Computed values

We ran optB86b-vdW on a bilayer of GaSe-type Ga2SSe (Se-Ga-Ga-S from the bottom) on H-MoTe2 sliding from AbA BaaB to AbA CbbC stacking (sites lettered from the bottom, anions in capitals, strained to a common lattice) (remark: not checked against measurements) and found that its lattice constant is 3.596 Å, its change in the electrostatic potential step (vacuum above minus below) is 13.0 mV and its switchable 2D polarization (half the magnitude of the change in the vertical dipole per area) is 0.058 pC/m.
When slip by 1/2[1-10] on (111) in zinc telluride (ZnTe) (#216) (in the shuffle set, with 2×10²⁰ free holes per cm³) is calculated with r²SCAN, the slip vector length is 4.324 Å.
We ran B2GP-PLYP-D3(BJ)//ωB97X-D3(BJ) on the gas-phase dissociation CF3OCF3 → CF3OCF2 + F (parent molecule: bis(trifluoromethyl) ether) (remark: not checked against measurements) and found that its bond dissociation energy at 0 K is 5.26 eV.
We ran RPBE//r2SCAN+rVV10 on the reaction SiH2Cl2(g) → SiH2Cl* + Cl* (dissociative adsorption) at the two atoms of one dimer (bare Ge and bare Ge) on H-terminated Ge(001)-(2×1) except at the reaction site (2.56 nm² cell) (remark: r2SCAN+rVV10 missed its lab check on barriers) and found that its activation barrier (from the adsorbed state) is 0.34 eV, its transition-state energy (relative to the separated reactants) is 0.55 eV, its reverse barrier is 1.31 eV and its overall barrier (largest rise from any state to a later one) is 0.55 eV.
When α-PbO₂-structured TiO₂ with 1 Ti replaced by Pb and 2 O replaced by F in a cell of 8 formula units (lowest arrangement found, stress-free) is calculated with GGA-PBEsol (remark: the same calculation in r2SCAN+rVV10 missed its lab check; the α-PbO2-type cell is partly reconstructed; functionals give different forms of the α-PbO2-type cell; these methods wrongly put other TiO2 phases below rutile; the α-PbO2-type cell's phonons weren't tested), the energy relative to the rutile phase is 29.2 meV per formula unit.
When the dissociation of Ta(NH₂)Br* into Ta(NH₂)* and Br* on N-terminated ε-TaN(101̄1) is calculated with harmonic transition-state theory on rev-vdW-DF2 (remark: this method missed its lab check on barriers), the log10 of the forward rate constant in s⁻¹ (200 °C) is 7.1, the log10 of the forward rate constant in s⁻¹ (300 °C) is 8.2, the log10 of the forward rate constant in s⁻¹ (400 °C) is 9.0 and the log10 of the backward rate constant in s⁻¹ (300 °C, per site at unit coverages) is 9.5.
We ran PBEsol (partly with r2SCAN force constants) + T-matrix and Boltzmann transport on As-site Se in zinc-blende AlAs (charge +1, no free-carrier scattering) (remark: the same calculation in r2SCAN missed its lab check on dopants that give free carriers; the defect's scattering is probably a little low; the change in the bonds probably reaches beyond the atoms calculated) and found that its threshold defect concentration (lowering the lattice thermal conductivity at 300 K by 10%) is 1.2e+20 cm⁻³.
When the polar dissociation of an isolated FeCl(CO) molecule to FeCl⁻ and CO⁺ by electron impact is calculated with CCSD(T)//ωB97X-D3(BJ) (remark: not checked against measurements), the thermochemical threshold energy at 0 K is 13.92 eV.
When CH₃C(CH₃)CHC(CH₃)CH₃ adsorbed on the Ru (0001) facet is calculated with RPBE//rev-vdW-DF2 (remark: the same calculation in rev-vdW-DF2 missed its lab check; some starts fell apart, so it may be short-lived), the formation energy (against CH4(g) and H2(g)) is 6.76 eV.
We ran rev-vdW-DF2 on an ordered monolayer of the alcohol C12H26O (R-OH → RO* + H*, R = dodecyl, H* on a surface anion) on pristine m-WO₃(001) (1.84 molecules per nm², 1 per cell) (remark: this kind of calculation missed its lab check; such changes were mostly too negative; protons moved, so the layer isn't quite the equation's product) and found that its change in work function on coating (the step in the vacuum level, with no band bending) is -1.10 eV.
We ran r2SCAN+rVV10 on a C atom (in CH3; bonded to 3 H, and to 2 Ru of the surface) of reacted SiMe3Cl (split into C2H6Si (on Ru), CH3 (on Ru) and Cl (on Al and Ru)) on clean RuAl(110) surface (coverage 1.00 per nm²) (remark: other products may be lower) and found that its shortest bond length C-H is 1.09 Å, its longest bond length C-H is 1.18 Å, its shortest bond length C-Ru (to the surface) is 2.20 Å, its longest bond length C-Ru (to the surface) is 2.35 Å and its height above the adsorbate-free surface's top heavy atom is 1.9 Å.
When the aqueous cleavage of the Si-O bond of Si(CH3)(OH)2-OSiH3 (a cluster model of a low-k organosilicate) by water (helped by ethylenediamine) (3 further explicit waters, etchant at 1 mol/L, associative path) is calculated with LC-ωPBE-D3(BJ)/SMD//B3LYP-D4 (remark: this method missed its lab check), the Gibbs energy barrier at 25 °C (largest rise from the reactants or any minimum reached first) is 62.2 kJ/mol and the log10 of the Eyring rate per bond in s⁻¹ (25 °C, 1 mol/L of etchant) is 1.9.
When the reaction BCl* + H* → HCl* + B* on Rh(111) is calculated with RPBE//rev-vdW-DF2 (remark: not checked against measurements), the reaction energy (each species adsorbed separately) is 1.89 eV.
When Hf-site B in monoclinic HfO₂ (#14) (net spin 2 μB at charge +1 and 1 μB at charge 0) is calculated with HSE06 + one-dimensional multiphonon theory (remark: it has rearranged away from the named sites; the same atoms are lower as another defect; the carrier changes its orbital on the way; the host also self-traps holes; from an extrapolated curve; near or past the s-wave limit, so it only shows fast capture; such values missed their lab check badly, and real capture can be far faster), the direct multiphonon capture cross-section at 300 K (hole capture at charge 0) is 3.7e-16 cm², the direct multiphonon capture cross-section at 150 K (hole capture at charge 0) is 9e-17 cm², the direct multiphonon capture cross-section at 450 K (hole capture at charge 0) is 7.2e-16 cm², the direct multiphonon capture coefficient at 300 K (hole capture at charge 0) is 2.4e-09 cm³/s and the activation energy of the capture cross-section near 300 K (hole capture at charge 0) is 0.05 eV.
When one H2O molecule in amorphous organosilicate dielectric (SiCOH) averaging 0.33 methyl groups per silicon atom (simulated as Si₃₀C₁₀O₅₅H₃₀) (at one cell's lowest site, centred 2.68 Å from the nearest atom of the undisturbed glass, closest contact H to O 2.14 Å, at rest) is calculated with r2SCAN+rVV10 (remark: the glass is a bond-switching model), the Bader charge of the molecule is -0.01 e, the longest bond length in the molecule is 0.970 Å, the largest displacement of an atom of the glass is 0.16 Å and the strain energy of the glass is 0.02 eV.
We ran transition-state theory on HSE06-D3(BJ)//r2SCAN+rVV10 on the reaction [C4H10O3P]H* + Ru(EtCp)2 → [C4H10O3P]Ru(EtCp)* + EtCpH (Ru(EtCp)2 = bis(ethylcyclopentadienyl)ruthenium) at a full inhibitor layer of butylphosphonic acid (bound by BuPO3H2 + OH* → PC4H10O3* + H2O; 4.5 per nm²) on m-ZrO₂(1̄11) hydroxylated with 4.5 bridging OH nm⁻² (1.33 nm² cell, gas at 10 Pa) (remark: not checked against measurements; the reference layer relaxed to a lower form; with estimated vibrations) and found that its Arrhenius activation energy of the reaction from the adsorbed state (250 °C) is 3.20 eV, its log10 of the rate constant of the reaction from the adsorbed state in s⁻¹ (250 °C) is -18.4, its log10 of the reverse rate constant in s⁻¹ (250 °C) is 4.4, its Arrhenius activation energy of desorption of the gaseous product (250 °C) is 0.84 eV, its log10 of the rate constant of desorption of the gaseous product in s⁻¹ (250 °C) is 8.2 and its log10 of the reaction probability per collision (250 °C) is -30.2.
When the cyclic adsorbate cyclo[CCHCH(O)CHCH] on a Mo(321) slab is calculated with rev-vdW-DF2, the shortest bond from adsorbate O to surface Mo is 2.15 Å, the shortest bond from adsorbate C to surface Mo is 2.13 Å, the shortest bond from adsorbate H to surface Mo is 2.12 Å, the O-C bond length within the adsorbate is 1.50 Å, the longest C-C bond length within the adsorbate is 1.53 Å and the C-H bond length within the adsorbate is 1.14 Å.
When the polar o-phase of Hf₀.₇₅Zr₀.₂₅O₂ (Pca2₁) (stress-free, one quasi-random Hf24Zr8O64 cell, uniform polarization reversal through the tetragonal structure) is calculated with r²SCAN (remark: the same calculation in r2SCAN+rVV10 missed its lab check; real films switch at far lower fields), the intrinsic coercive field from the path's steepest slope (forward) is 17.0 MV/cm and the intrinsic coercive field from the path's steepest slope (backward) is 16.7 MV/cm.
When the gas-phase dissociative electron attachment e⁻ + AlH2(iBu) → AlH(iBu)⁻ + H is calculated with B2GP-PLYP-D3(BJ)//ωB97X-D3(BJ) (remark: not checked against measurements), the thermochemical threshold energy at 0 K is 2.57 eV.
When a bare amorphous InGaZnO₄ substrate is calculated with HSE06 ΔSCF on r2SCAN+rVV10 geometries (remark: its lab check passed, but had no case like this; one small patch, and a learned potential made the glass), the core-level O 1s binding energy (interior line, about 5 Å deep, from the vacuum level, calibrated to one measured line) is 536.05 eV.
When Co on the Si site at the Σ11 (113)[11̄0] symmetric tilt grain boundary of fluorite-structured CoSi₂ (2.13 solute atoms per nm²) is calculated with PBEsol + Landauer transport (remark: the same calculation in r2SCAN missed its lab check on pure metals' clean boundaries; what a magnetic solute adds depends strongly on the functional; the functionals differ on the solute's moment; may not be converged; its magnetic state is unsure), the specific resistance of one spin channel alone (spin up) is 3.00 fΩ m² and the specific resistance of one spin channel alone (spin down) is 3.00 fΩ m².
When a Ga vacancy with added H near the interface of amorphous SiO2 on amorphous InGaZnO4 (2.6 Å into the amorphous InGaZnO4 from interface 1) is calculated with HSE06 (remark: one site in one model; includes a wider rearrangement of the stack; not checked against measurements), the passivation reaction energy (negative if exothermic) exchanging atoms with H2 molecules (Fermi level at mid-gap of amorphous InGaZnO4) is -2.63 eV.
When Co (single atom) / free-standing pristine 1L 1H-NbS₂ (where it lands) is calculated with rev-vdW-DF2, the Bader charge of Co is 0.28 e, the Hirshfeld moment of Co is 1.12 μB, the net spin moment is 3.27 μB, the shortest Co-S distance is 2.11 Å and the shortest Co-Nb distance is 2.66 Å.
When a Hf atom (bonded to 4 N, and to O of the surface) of intact adsorbed Hf(NEtMe)4 on amorphous SiO₂ with a surface OH density of 4.1 nm⁻² (coverage 0.69 per nm²) is calculated with HSE06 ΔSCF on r2SCAN+rVV10 geometries (remark: its lab check passed, but had no case like this; one small patch, and a learned potential made the glass; the surface is metastable, as it has a lower form; its calibration, in a metal, may not carry over; at best metastable, as a reacted form is lower; less sure for a transition metal in a compound), the core-level Hf 4f7/2 binding energy (from the vacuum level of the adsorbate-free surface, calibrated to one measured line) is 20.82 eV.